DFT results

Formula & Case & Theory & Remark & Result \\
\hline
a-Si$_{3}$N$_{4}$ surface bearing 4.3 NH$_{2}$ groups and 4.3 NH groups per nm² & H2O adsorbed on a full inhibitor layer of benzotriazole (bound by benzotriazole + NH2* → C6H4N3* + NH3; 3.4 per nm²), simulation cell cross-section 1.16 nm² & HSE06-D3(BJ)//r²SCAN+rVV10 & r2SCAN+rVV10 missed its lab check on layers' densities and losses; one patch of a glass that a learned potential made; the slab has a lower form & E$_{ads}$ of the molecule (negative = bound) -0.56 eV \\
atomic C adsorbed on Ni-terminated δ-Ni$_{2}$Si(100) (axes b < a < c) & cell cross-section 1.05 nm^2 & optB88-vdW//rev-vdW-DF2 & not checked against measurements; the surface itself rearranges; may be far too high, as forms that rebuild the surface were set aside & E$_{f}$ per adsorbate at 7.6 nm⁻² (average, referenced to CH$_{4}$(g) and H$_{2}$(g)) 2.79 eV \\
addition WO$_{2}$Cl$_{2}$(g) + N$_{2}$H$_{4}$(g) → WO(NH$_{2}$NH)(OH)Cl$_{2}$(g) & - & transition-state theory with Eckart tunneling on ωB97M-V//ωB97X-D3(BJ) & not checked against measurements; may be far slower at low pressure & log₁₀ reaction probability per collision (100 °C, high-pressure limit) -10.9; log₁₀ reaction probability per collision (200 °C, high-pressure limit) -10.0; log₁₀ reaction probability per collision (300 °C, high-pressure limit) -9.3; log₁₀ reaction probability per collision (400 °C, high-pressure limit) -8.7 \\
amorphous Al2O3 with 7.2 OH per nm² & reaction [C6H6N]* + MoOCl4 → Cl* + [C6H6N]MoOCl3 at a full inhibitor layer of aniline (bound by aniline + OH* → C6H6N* + H2O; 4.5 per nm²), 1.11 nm² cell, gas at 10 Pa & transition-state theory on rev-vdW-DF2//r²SCAN+rVV10 & not checked against measurements; a higher saddle may lie on the way; from a constrained structure, not a true saddle; one patch of a glass that a learned potential made; the adsorbed precursor is ionized, so this holds only at about one per cell; the constraint may raise the top; the slab has a lower form; with estimated vibrations & common logarithm of the forward reaction rate coefficient (per second, from the adsorbed state) at 400 °C -15.3 \\
a-InGaZnO$_{4}$ & O atom (bonded to 2 Ga and 1 Zn; 3.32 Å from the defect) at an O vacancy holding one H (charge -1; as H on metal; the missing O was bonded to 1 In and 2 Zn; nearest metals Zn at 1.9 Å, In at 2.2 Å, Zn at 2.4 Å, Ga at 3.0 Å and Zn at 3.5 Å) & r²SCAN & not checked against measurements; a learned potential made the glass; metals trap two of the electrons, and in HSE06 such forms are almost never as stable as charge +1; without the cell's charged background, about 0.2 eV higher per unit of positive charge; with the core hole its sign may differ & O 1s binding energy shift without final-state effects, relative to the O average in the defect-free film 0.03 eV; initial-state O 1s core-level binding energy shift relative to the same atom in the defect-free structure 0.08 eV \\
free-standing h-BN monolayer with one B vacancy and one Cu adatom, at 6% biaxial tensile strain & adatom binding site, substrate supercell of 71 atoms & r²SCAN+rVV10 & - & absolute HOMO level on the vacuum scale, atom side -6.11 eV; LUMO energy relative to the vacuum level on the atom's side -5.08 eV \\
Al-terminated Al$_{3}$Ti(110) slab with one N atom substituted for Al in its uppermost atomic plane & N displaced from the lattice site after relaxation & RPBE on rescaled rev-vdW-DF2 geometries & the same calculation in rev-vdW-DF2 missed its lab check on pure metals & ΔE for host + NH$_{3}$(g) → host with N in place of one Al + 3/2 H$_{2}$(g) + Al(s) 1.62 eV; impurity segregation energy, E(this site) − E(same site type 5.4 Å deep) -0.24 eV \\
appearance of Br⁺ from gaseous RhBr(CO) under electron impact (co-products: Rh(CO) + 2 e⁻) & - & CCSD(T)//ωB97X-D3(BJ) & not checked against measurements & thermochemical threshold at 0 K 14.43 eV \\
dissociation of adsorbed CH$_{3}$CC into adsorbed CH$_{2}$CC and H on the Al/Ir-terminated IrAl(110) surface & - & RPBE//rev-vdW-DF2 & not checked against measurements & ΔE of reaction with adsorbates at infinite separation 0.24 eV \\
c-[C(C(C)(CH$_{2}$))CCC(CH$_{3}$)(O)CHCH]* + O* → c-[C(C(C)(CH))CCC(CH$_{3}$)(O)CHCH]* + OH* on Ru(10$\bar{1}$1) & - & harmonic transition-state theory on RPBE//rev-vdW-DF2 & - & log₁₀(k$_{1}$/s⁻¹), forward step, per site with θ = 1 for each adsorbed reactant, T = 200 °C -5.5; log₁₀(k$_{1}$/s⁻¹), forward step, per site with θ = 1 for each adsorbed reactant, T = 300 °C -2.2; log₁₀(k$_{1}$/s⁻¹), forward step, per site with θ = 1 for each adsorbed reactant, T = 400 °C 0.1; common logarithm of the rate constant of the back reaction in s⁻¹ per site, at 300 °C and unit coverages 4.1 \\
Mo(110) whose terrace holds 3.6 F atoms per nm² & etch step *MoO2 + *F → MoO2F(g) (the Mo is an adatom, and takes F from the terrace), 1.12 nm^2 surface supercell & r²SCAN+rVV10 & not checked against measurements; a higher saddle may lie on the way & ΔE‡ 1.10 eV; backward barrier from the adsorbed product state 0.27 eV \\
gas-phase WF$_{3}$Cl fragmenting into WF$_{3}$ and atomic chlorine & - & PBE0-D3(BJ)//ωB97X-D3(BJ) & not checked against measurements; a ground state's spin is unsure & bond dissociation energy at 0 K 3.71 eV \\